DFT results

At the rev-vdW-DF2 level, Au_3 cluster on the clean α-Al2O3(0001) surface (lowest-lying isomer found, unreacted with the support) (remark: the same calculation in r2SCAN+rVV10 missed its lab check; the flat form isn't level) shows a cluster binding energy per atom vs. separated adatoms on the surface (positive = bound) of 1.11 eV, an energy cost of splitting off one atom as an isolated adatom of 1.21 eV, an energy per metal atom referenced to the bulk phase of the metal of 1.25 eV and an energy released per atom on forming the adsorbed cluster from free gas-phase atoms (positive if exothermic) of 2.12 eV.
According to DFT-PBEsol, a 2-atom tantalum nucleus on the clean RuO2(110) surface (most stable structure found, including reactions with the surface) (remark: the same calculation in r2SCAN+rVV10 missed its lab check; it reacts with the surface, and a lower structure may well be missing; the slab's magnetism may be an artefact) has a cluster binding energy per atom vs. separated adatoms on the surface (positive = bound) of -0.18 eV, an energy per metal atom referenced to the bulk phase of the metal of -2.84 eV and an energy released per atom on forming the adsorbed cluster from free gas-phase atoms (positive if exothermic) of 11.77 eV.
At the r2SCAN+rVV10 level, 5-atom Bi cluster on H-passivated Si(111) with one H per surface Si atom (lowest-lying isomer found, unreacted with the support) (remark: this method missed its lab check; rests on an intact structure that is metastable against reacting with the surface) shows a cluster binding energy per atom vs. separated adatoms on the surface (positive = bound) of 1.77 eV and an energy cost of splitting off one atom as an isolated adatom of 1.32 eV.
At the r2SCAN+rVV10 level, cluster of 2 Cu atoms on Ti(0001) (lowest-lying isomer found, unreacted with the support) (remark: this method missed its lab check; the slab's magnetism may be an artefact) shows a cluster binding energy per atom vs. separated adatoms on the surface (positive = bound) of 0.25 eV, an energy cost of splitting off one atom as an isolated adatom of 0.51 eV, an energy per metal atom referenced to the bulk phase of the metal of 0.27 eV and an energy released per atom on forming the adsorbed cluster from free gas-phase atoms (positive if exothermic) of 3.87 eV.
According to RPBE, cluster of 6 Cu atoms on W(110) (lowest-lying isomer found, unreacted with the support) (remark: the same calculation in r2SCAN+rVV10 missed its lab check) has a cluster binding energy per atom vs. separated adatoms on the surface (positive = bound) of 0.16 eV, an energy cost of splitting off one atom as an isolated adatom of 0.25 eV, an energy per metal atom referenced to the bulk phase of the metal of -0.19 eV, an energy released per atom on forming the adsorbed cluster from free gas-phase atoms (positive if exothermic) of 3.23 eV, an E_frag (4 + 2 atoms, fragments adsorbed) of 0.32 eV and an E_frag (3 + 3 atoms, fragments adsorbed) of 0.35 eV.
At the r2SCAN+rVV10 level, a 5-atom cobalt nucleus on the clean NiAl(110) surface (lowest-lying isomer found, unreacted with the support) (remark: this method missed its lab check) shows a cluster binding energy per atom vs. separated adatoms on the surface (positive = bound) of 0.25 eV, an energy cost of splitting off one atom as an isolated adatom of 0.39 eV, an energy released per atom on forming the adsorbed cluster from free gas-phase atoms (positive if exothermic) of 3.89 eV and an E_frag (3 + 2 atoms, fragments adsorbed) of 0.87 eV.
According to DFT-PBEsol, a supported Cu_6 cluster on bare c-TaN(100) with a distorted substrate (lowest-lying isomer found, unreacted with the support) (remark: the same calculation in r2SCAN+rVV10 missed its lab check; a soft, vacancy-free slab, unlike the real crystal) has a cluster binding energy per atom vs. separated adatoms on the surface (positive = bound) of 0.85 eV, an energy cost of splitting off one atom as an isolated adatom of 1.28 eV, an energy per metal atom referenced to the bulk phase of the metal of 0.84 eV, an energy released per atom on forming the adsorbed cluster from free gas-phase atoms (positive if exothermic) of 3.24 eV, an E_frag (4 + 2 atoms, fragments adsorbed) of 1.18 eV and an E_frag (3 + 3 atoms, fragments adsorbed) of 1.28 eV.
According to r2SCAN+rVV10, Ir_3 cluster on β-Si3N4(10-10) with 4.5 NH2 and 4.5 NH groups per nm² (lowest-lying isomer found, unreacted with the support) (remark: this method missed its lab check; an atom lies within the surface; may include a change of the surface itself; rests on an intact structure that is metastable against reacting with the surface) has a cluster binding energy per atom vs. separated adatoms on the surface (positive = bound) of 1.66 eV and an energy cost of splitting off one atom as an isolated adatom of 3.02 eV.
According to DFT-PBEsol, a 6-atom Ta cluster on a free monolayer of MoS2, with one top S in 16 missing (lowest form found, unreacted with the surface) (remark: the same calculation in r2SCAN+rVV10 missed its lab check; each separated part has a vacancy of its own; rests on an intact structure that is metastable against reacting with the surface) has a cluster binding energy per atom vs. separated adatoms on the surface (positive = bound) of 0.08 eV, an energy cost of splitting off one atom as an isolated adatom of 1.25 eV, an E_frag (4 + 2 atoms, fragments adsorbed) of 1.61 eV and an E_frag (3 + 3 atoms, fragments adsorbed) of 2.29 eV.
At the HSE06+D3(BJ)//r2SCAN+rVV10 level, Mo_4/α-cristobalite SiO2(101), Cl coverage 4.9 per nm² (lowest-lying isomer found, unreacted with the support) (remark: the same calculation in r2SCAN+rVV10 missed its lab check; a much lower form may have been missed; rests on an intact structure that is metastable against reacting with the surface) shows a cluster binding energy per atom vs. separated adatoms on the surface (positive = bound) of 1.82 eV, an energy released per atom on forming the adsorbed cluster from free gas-phase atoms (positive if exothermic) of 2.22 eV and an E_frag (2 + 2 atoms, fragments adsorbed) of 2.89 eV.
According to DFT-PBEsol, a 2-atom Ta cluster on bare MgO(100) (lowest form found, unreacted with the surface) (remark: the same calculation in r2SCAN+rVV10 missed its lab check) has a cluster binding energy per atom vs. separated adatoms on the surface (positive = bound) of 2.26 eV, an energy cost of splitting off one atom as an isolated adatom of 4.53 eV, an energy per metal atom referenced to the bulk phase of the metal of 4.46 eV and an energy released per atom on forming the adsorbed cluster from free gas-phase atoms (positive if exothermic) of 4.47 eV.
At the DFT-PBEsol level, a 2-atom gold nucleus on the clean GaN(10-10) surface (lowest-lying isomer found, unreacted with the support) (remark: the same calculation in r2SCAN+rVV10 missed its lab check) shows a cluster binding energy per atom vs. separated adatoms on the surface (positive = bound) of 0.71 eV, an energy cost of splitting off one atom as an isolated adatom of 1.43 eV, an energy per metal atom referenced to the bulk phase of the metal of 0.91 eV and an energy released per atom on forming the adsorbed cluster from free gas-phase atoms (positive if exothermic) of 2.83 eV.
At the DFT-PBEsol level, a 4-atom W cluster on bare monoclinic HfO2(-111) (lowest form found, unreacted with the surface) (remark: the same calculation in r2SCAN+rVV10 missed its lab check; rests on an intact structure that is metastable against reacting with the surface) shows a cluster binding energy per atom vs. separated adatoms on the surface (positive = bound) of 3.10 eV, an energy cost of splitting off one atom as an isolated adatom of 4.65 eV and an E_frag (2 + 2 atoms, fragments adsorbed) of 4.80 eV.
At the RPBE level, Ti_2 on TiN(111) with the next N plane completely substituted by NH groups (most stable structure found, including reactions with the surface) (remark: the same calculation in r2SCAN+rVV10 missed its lab check; it reacts with the surface, and a lower structure may well be missing; an idealized termination) shows a cluster binding energy per atom vs. separated adatoms on the surface (positive = bound) of 0.65 eV, an energy per metal atom referenced to the bulk phase of the metal of -0.52 eV and an energy released per atom on forming the adsorbed cluster from free gas-phase atoms (positive if exothermic) of 5.33 eV.
At the r2SCAN+rVV10 level, 4-atom In cluster on clean W2N(001) in the tetragonal β-Mo2N structure type (lowest-lying isomer found, unreacted with the support) (remark: this method missed its lab check; the program warned about an electronic state; the slab's magnetism may be an artefact; the surface is metastable, as it has a lower form) shows a cluster binding energy per atom vs. separated adatoms on the surface (positive = bound) of 0.02 eV, an energy cost of splitting off one atom as an isolated adatom of 0.04 eV, an energy released per atom on forming the adsorbed cluster from free gas-phase atoms (positive if exothermic) of 3.53 eV and an E_frag (2 + 2 atoms, fragments adsorbed) of 0.52 eV.
At the RPBE level, cluster of 4 Sn atoms on Cu(111) (lowest-lying isomer found, unreacted with the support) (remark: the same calculation in r2SCAN+rVV10 missed its lab check; a larger cell may hold a lower, longer shape) shows a cluster binding energy per atom vs. separated adatoms on the surface (positive = bound) of 0.32 eV, an energy cost of splitting off one atom as an isolated adatom of 0.51 eV, an energy released per atom on forming the adsorbed cluster from free gas-phase atoms (positive if exothermic) of 3.15 eV and an E_frag (2 + 2 atoms, fragments adsorbed) of 0.61 eV.
At the DFT-PBEsol level, W_4/h-BN monolayer (lowest-lying isomer found, unreacted with the support) (remark: the same calculation in r2SCAN+rVV10 missed its lab check) shows a cluster binding energy per atom vs. separated adatoms on the surface (positive = bound) of 4.30 eV, an energy cost of splitting off one atom as an isolated adatom of 5.41 eV, an energy per metal atom referenced to the bulk phase of the metal of 4.52 eV, an energy released per atom on forming the adsorbed cluster from free gas-phase atoms (positive if exothermic) of 4.62 eV and an E_frag (2 + 2 atoms, fragments adsorbed) of 6.17 eV.
At the rev-vdW-DF2 level, Fe_3 cluster on graphene (lowest-lying isomer found, unreacted with the support) (remark: the same calculation in r2SCAN+rVV10 missed its lab check) shows a cluster binding energy per atom vs. separated adatoms on the surface (positive = bound) of 1.37 eV, an energy cost of splitting off one atom as an isolated adatom of 2.38 eV, an energy per metal atom referenced to the bulk phase of the metal of 2.80 eV and an energy released per atom on forming the adsorbed cluster from free gas-phase atoms (positive if exothermic) of 2.23 eV.
According to RPBE, cluster of 4 Ta atoms on Ru(0001) (lowest-lying isomer found, unreacted with the support) (remark: the same calculation in r2SCAN+rVV10 missed its lab check) has a cluster binding energy per atom vs. separated adatoms on the surface (positive = bound) of -0.12 eV, an energy cost of splitting off one atom as an isolated adatom of -0.24 eV, an energy per metal atom referenced to the bulk phase of the metal of 0.38 eV, an energy released per atom on forming the adsorbed cluster from free gas-phase atoms (positive if exothermic) of 7.09 eV and an E_frag (2 + 2 atoms, fragments adsorbed) of -0.12 eV.
According to r2SCAN+rVV10, cluster of 2 Ta atoms on Ir(111) (lowest-lying isomer found, unreacted with the support) (remark: this method missed its lab check) has a cluster binding energy per atom vs. separated adatoms on the surface (positive = bound) of -0.27 eV, an energy cost of splitting off one atom as an isolated adatom of -0.55 eV, an energy per metal atom referenced to the bulk phase of the metal of 0.24 eV and an energy released per atom on forming the adsorbed cluster from free gas-phase atoms (positive if exothermic) of 8.06 eV.
At the rev-vdW-DF2 level, Ir_3 on single-layer WS2 (lowest-lying isomer found, unreacted with the support) (remark: the same calculation in r2SCAN+rVV10 missed its lab check) shows a cluster binding energy per atom vs. separated adatoms on the surface (positive = bound) of 1.15 eV, an energy per metal atom referenced to the bulk phase of the metal of 3.48 eV and an energy released per atom on forming the adsorbed cluster from free gas-phase atoms (positive if exothermic) of 4.23 eV.
According to DFT-PBEsol, 4-atom Au cluster on the clean buckled-dimer Ge(100)-p(2×2) surface (lowest-lying isomer found, unreacted with the support) (remark: the same calculation in r2SCAN+rVV10 missed its lab check; may include a change of the surface itself; rests on an intact structure that is metastable against reacting with the surface; the flat form isn't level) has a cluster binding energy per atom vs. separated adatoms on the surface (positive = bound) of 0.35 eV.
At the r2SCAN+rVV10 level, a 5-atom rhodium nucleus on the clean ZrN(100) surface (lowest-lying isomer found, unreacted with the support) (remark: this method missed its lab check) shows a cluster binding energy per atom vs. separated adatoms on the surface (positive = bound) of 0.54 eV, an energy cost of splitting off one atom as an isolated adatom of 1.15 eV, an energy per metal atom referenced to the bulk phase of the metal of 0.68 eV, an energy released per atom on forming the adsorbed cluster from free gas-phase atoms (positive if exothermic) of 5.10 eV and an E_frag (3 + 2 atoms, fragments adsorbed) of 1.05 eV.
According to DFT-PBEsol, a 3-atom Mo cluster on bare α-MoO3(010) (lowest form found, unreacted with the surface) (remark: the same calculation in r2SCAN+rVV10 missed its lab check; an atom lies within the surface) has a cluster binding energy per atom vs. separated adatoms on the surface (positive = bound) of 0.47 eV, an energy cost of splitting off one atom as an isolated adatom of 0.20 eV, an energy per metal atom referenced to the bulk phase of the metal of 0.80 eV and an energy released per atom on forming the adsorbed cluster from free gas-phase atoms (positive if exothermic) of 6.32 eV.